First-principles data

formula, space group, system, method, volume per atom [A^3/atom]
titanium hafnium oxide (TiHfO4), "F-43m, cubic", -0.5% isotropic strain within the (001) plane, DFT (r2SCAN), 26.9
vanadium cobalt germanide (VCo2Ge), "Fm-3m, cubic", -, SevenNet-0 (machine-learned potential), 12.1
lead hafnium selenide (PbHf3Se8), "Cmmm, orthorhombic", +0.75% [010] uniaxial strain, DFT (PBEsol), 26.9
Cd2AsI, "R3m, rhombohedral", at a pressure of 2 GPa, DFT (PBE), 32.6